Simulation summary

According to r²SCAN-D4/SMD//B3LYP-D4, aqueous-phase Si–O bond cleavage by H2O, aided by H3PO4, in the SiO_xN_y model cluster Si(NH2)(OH)2-OSiH3 (plus 3 explicit H2O, etchant conc. 1 M, proceeding associatively) (remark: this method missed its lab check; probably overstates the barrier, as another protonated group would leave first) has an activation free energy at 25 °C (largest rise from the reactants or any earlier minimum, on or off the pathway) of 59.2 kJ mol⁻¹ and a log10(k_Eyring/s⁻¹) per bond at 25 °C with 1 mol/L etchant of 2.4.
At the ωB97M-V/C-PCM//B3LYP-D4 level, the splitting of Hf(OH)3-OHf(OH)3 (model cluster for HfO2) at its Hf–O bond by the HF2⁻ anion together with the NH4⁺ cation in aqueous medium (pathway with the new ligand coordinating to the metal first, 3 additional explicit waters, preformed etchant complex at 1 mol/L) (remark: this method missed its lab check; the metal has fewer neighbors than in many solids, so may react far more easily than its film; the metal may hold too few waters; ωB97M-V's barriers on metals are below measured ones; forms with a further bridge, which can be much lower, were left out) shows an activation free energy at 25 °C (largest rise from the reactants or any earlier minimum, on or off the pathway) of 99.0 kJ mol⁻¹ and a log10 of the pseudo-first-order Eyring rate constant per bond in s⁻¹ at 25 °C and 1 mol/L preassociated etchant of -4.6.
According to PBE0-D3(BJ)/SMD//B3LYP-D4, the aqueous oxidation of the Si-C bond of Si(OH)3-CH2SiH3 (a cluster model of SiC or SiCO) by peracetic acid (3 additional explicit water molecules, 1 M etchant, stepwise oxidation) (remark: this method missed its lab check) has an overall free-energy barrier ΔG‡ (25 °C, largest climb from the reactants or any earlier minimum) of 134.0 kJ mol⁻¹ and a log10(k_Eyring/s⁻¹) per bond at 25 °C with 1 mol/L etchant of -10.7.
According to r²SCAN-D4/SMD//B3LYP-D4, the aqueous cleavage of the Ge-N bond of Ge(OH)3-NHGeH3 (a cluster model of germanium oxynitride) by F⁻ (plus 3 explicit H2O, etchant conc. 1 M, proceeding associatively) (remark: this method missed its lab check) has an overall free-energy barrier ΔG‡ (25 °C, largest climb from the reactants or any earlier minimum) of 32.3 kJ mol⁻¹ and a log10(k_Eyring/s⁻¹) per bond at 25 °C with 1 mol/L etchant of 7.1.
According to ωB97M-V/SMD//B3LYP-D4, the wet-etch step in which HF in water breaks the Si-O bond of the SiO2 cluster model Si(OSiH3)(OH)2-OSiH3 (plus 4 explicit H2O, etchant conc. 1 M, proceeding associatively) (remark: this method missed its lab check) has an overall free-energy barrier ΔG‡ (25 °C, largest climb from the reactants or any earlier minimum) of 59.5 kJ mol⁻¹, a log10(k_Eyring/s⁻¹) per bond at 25 °C with 1 mol/L etchant of 2.4 and a log k2 (Eyring, per bond, k2 in M⁻¹ s⁻¹, 25 °C, infinite dilution) of 2.4.
At the ωB97M-V/C-PCM//B3LYP-D4 level, the aqueous cleavage of the Si-Si bond of SiH-Si at a corner of a ten-atom cage cut from silicon and capped with H, as on a (111) face (a cluster model of silicon) by HF (plus 3 explicit H2O, etchant conc. 1 M, proceeding associatively) (remark: this method missed its lab check) shows an overall free-energy barrier ΔG‡ (25 °C, largest climb from the reactants or any earlier minimum) of 138.3 kJ mol⁻¹ and a log10(k_Eyring/s⁻¹) per bond at 25 °C with 1 mol/L etchant of -11.4.
According to r²SCAN-D4/SMD//B3LYP-D4, the aqueous oxidation of the Si-P bond of SiH2(OH)-PH2 (a cluster model of phosphorus-doped silicon) by HO2⁻ (3 additional explicit water molecules, 1 M etchant, stepwise oxidation) (remark: this method missed its lab check) has an overall free-energy barrier ΔG‡ (25 °C, largest climb from the reactants or any earlier minimum) of 36.8 kJ mol⁻¹ and a log10(k_Eyring/s⁻¹) per bond at 25 °C with 1 mol/L etchant of 6.3.
According to ωB97M-V/SMD//B3LYP-D4, the aqueous cleavage of the B-N bond of B(OH)2-NHBH2 (a cluster model of boron nitride) by HF (plus 3 explicit H2O, etchant conc. 1 M, proceeding associatively) (remark: this method missed its lab check) has an overall free-energy barrier ΔG‡ (25 °C, largest climb from the reactants or any earlier minimum) of 68.9 kJ mol⁻¹, a log10(k_Eyring/s⁻¹) per bond at 25 °C with 1 mol/L etchant of 0.7 and a log k2 (Eyring, per bond, k2 in M⁻¹ s⁻¹, 25 °C, infinite dilution) of 0.7.
According to ωB97M-V/C-PCM//B3LYP-D4, silicon–chlorine bond cleavage by NH3 in aqueous media on a halogen-etched silicon surface modeled as a Si(SiH3)3–Cl cluster (plus 3 explicit H2O, etchant conc. 1 M, proceeding associatively) (remark: this method missed its lab check; rough, as its top isn't a saddle) has an overall free-energy barrier ΔG‡ (25 °C, largest climb from the reactants or any earlier minimum) of 44.2 kJ mol⁻¹ and a log10(k_Eyring/s⁻¹) per bond at 25 °C with 1 mol/L etchant of 5.1.
According to LC-ωPBE-D3(BJ)/SMD//B3LYP-D4, the breaking of the silicon-silicon bond in Si(OH)2F-SiH3 (a molecular model of silicon) by the OH⁻ ion in water (plus 3 explicit H2O, etchant conc. 1 M, proceeding associatively) (remark: this method missed its lab check) has an overall free-energy barrier ΔG‡ (25 °C, largest climb from the reactants or any earlier minimum) of 49.2 kJ mol⁻¹ and a log10(k_Eyring/s⁻¹) per bond at 25 °C with 1 mol/L etchant of 4.2.
According to ωB97M-V/SMD//B3LYP-D4, Si–O bond cleavage in the silicon oxynitride cluster model Si(NH2)2(OH)-OSiH3 by HF together with H3O⁺ in aqueous solution (explicit solvation by 3 extra waters, 1 molar etchant in preassociated form, associative channel, distinct from the lowest channel identified) (remark: this method missed its lab check; rough, as a constrained structure stands in for a saddle) has an overall free-energy barrier ΔG‡ (25 °C, largest climb from the reactants or any earlier minimum) of 39.1 kJ mol⁻¹.
At the PBE0-D3(BJ)/SMD//B3LYP-D4 level, the aqueous cleavage of the Ge-Si bond of GeH2(SiH3)-SiH3 (a cluster model of SiGe) by water (3 further explicit waters, in pure water, direct path with no adduct) (remark: this method missed its lab check; ωB97M-V's barriers for Ge and SiGe are far above those from measured etch rates) shows an overall free-energy barrier ΔG‡ (25 °C, largest climb from the reactants or any earlier minimum) of 195.4 kJ mol⁻¹ and a decadic logarithm of the Eyring–Polanyi rate per bond in s⁻¹ at 25 °C in neat water of -21.4.
At the ωB97M-V/C-PCM//B3LYP-D4 level, the aqueous cleavage of the Si-O bond of Si(CH2Cl)(OH)2-OSiH3 (a cluster model of a low-k film or a silane's monolayer) by H3PO4 (plus 3 explicit H2O, etchant conc. 1 M, proceeding associatively) (remark: this method missed its lab check) shows an overall free-energy barrier ΔG‡ (25 °C, largest climb from the reactants or any earlier minimum) of 82.4 kJ mol⁻¹ and a log10(k_Eyring/s⁻¹) per bond at 25 °C with 1 mol/L etchant of -1.6.
At the r²SCAN-D4/SMD//B3LYP-D4 level, the aqueous oxidation of the Si-Ge bond of Si(GeH3)2(OH)-GeH3 (a cluster model of SiGe) by peracetic acid (3 further explicit waters, etchant at 1 mol/L, an alternative to the lowest path found, one-step oxidation) (remark: this method missed its lab check; ωB97M-V's barriers for Ge and SiGe are far above those from measured etch rates) shows an overall free-energy barrier ΔG‡ (25 °C, largest climb from the reactants or any earlier minimum) of 59.5 kJ mol⁻¹.
According to ωB97M-V/C-PCM//B3LYP-D4, aqueous Ge–Ge bond scission in the Ge model cluster Ge(GeH3)(OH)2–GeH3 by HF (3 additional explicit water molecules, 1 M etchant, direct pathway without an adduct, not the lowest path found) (remark: this method missed its lab check; ωB97M-V's barriers for Ge and SiGe are far above those from measured etch rates) has an overall free-energy barrier ΔG‡ (25 °C, largest climb from the reactants or any earlier minimum) of 141.6 kJ mol⁻¹.
According to r²SCAN-D4/SMD//B3LYP-D4, the aqueous cleavage of the Si-O bond of Si(OSiH3)2(OH)-OSiH3 (a cluster model of SiO2) by water (helped by NH3) (3 further explicit waters, etchant at 1 mol/L, associative path) (remark: this method missed its lab check) has an overall free-energy barrier ΔG‡ (25 °C, largest climb from the reactants or any earlier minimum) of 48.8 kJ mol⁻¹ and a log10(k_Eyring/s⁻¹) per bond at 25 °C with 1 mol/L etchant of 4.2.